Calculated properties

ZrTi2C3 in I4/mmm, (110) surface, 6.7 Å film
functional: BEEF-vdW
work function: 4.27 eV

InSb2Se in R3m, sheet, 2 layers
functional: HSEsol
remark: doubtful
work function: 5.36 eV

Cu2GeTe3 in Imm2, (010)-oriented surface, 18.8 Å thick film
functional: DFT (r2SCAN)
work function: 4.69 eV

Ru2Co3, (100) film, about 11 Å thick ({211} on the underlying cubic axes), with Ag for the outermost Ru
functional: DFT (r2SCAN)
remark: doubtful
work function: 4.56 eV

YAuCuIn in F-43m, (110)-oriented surface, 7.1 Å thick film
functional: hybrid DFT (HSE06)
work function: 3.81 eV

Ba2ZnSn in Fm-3m, (110)-oriented surface, 11.6 Å thick film
functional: DFT (r2SCAN)
remark: doubtful
work function: 2.42 eV

CrTaC2 in P4/mmm, (110)-oriented surface, 4.3 Å thick film
functional: r2SCAN+SOC
remark: doubtful
work function: 3.69 eV

Cr2Mn in P-3m1, (10-10)-oriented surface, 10.2 Å thick film
functional: hybrid DFT (HSE06)
work function: 4.18 eV